| formula | space group | case | theory | remark | ³⁵Cl isotropic hyperfine coupling constant [MHz] | A_aniso(³⁵Cl) (A∥ = A_iso + 2A_aniso) [MHz] |
|---|---|---|---|---|---|---|
| α-Al2O3 | R-3c | Cl on O's site next to Cl on O's site, charge +1, spin 1/2, about C1 symmetry, nucleus: Cl with 3 Al at 2.13 to 2.28 Å, part of the defect, 2.86 Å from the atom with the most spin | PBEsol on HSE06 geometries | this charge is never the stable one; the isotropic part lacks core polarization; in a test radical the isotropic part was over 25% off the all-electron value | 5.42 | 0.16 |
| 4H-CSi | - | complex of Ti substituting for Si and Cl substituting for C, 4H polytype, charge +1, spin 1, on the quasi-cubic site of C and the quasi-cubic site of Si, about Cs symmetry, nucleus: Cl with 3 Si at 2.24 to 2.57 Å and 1 Ti at 2.41 Å, part of the defect, 2.41 Å from the atom with the most spin | PBEsol on HSE06 geometries | the ground state is unsure; the isotropic part lacks core polarization; in a test radical the isotropic part was over 25% off the all-electron value | 46.8 | 0.45 |
| baddeleyite (O2Zr) | - | complex of F substituting for O and Cl substituting for O, charge +1, spin 1/2, on the O site with 3 Zr at a mean 2.09 Å and the O site with 3 Zr at a mean 2.09 Å, about C1 symmetry, nucleus: Cl with 3 Zr at 2.45 to 2.64 Å, 1 F at 2.61 Å and 3 O at 2.69 to 2.79 Å, part of the defect, 2.45 Å from the atom with the most spin | DFT-HSE06 | the isotropic part lacks core polarization; in a test radical the isotropic part was over 25% off the all-electron value | -2.82 | 1.00 |